| compound | space group | case | theory | result |
|---|---|---|---|---|
| ZnSb2 (001) surface | Pa-3 | 9.8 Å thin film | r2SCAN+D4 | theoretical VBM–CBM gap 0.0 eV |
| ordered Cd0.5Zn0.5Se (11-20) surface | P3m1 | 6.2 Å thin film | HSE06@PBE | E_vac − E_VBM 6.5 eV |
| HgCd2SeTe2 | Imm2 | - | Stillinger-Weber (force field) | cell volume per atom 32 A^3/atom |
| ZrCo2Si2 | I4/mmm | Mo incorporated on the Zr sublattice (Mo_Zr), site fraction 1/5 | PBEsol | substitution energy E_sub 2.7 eV |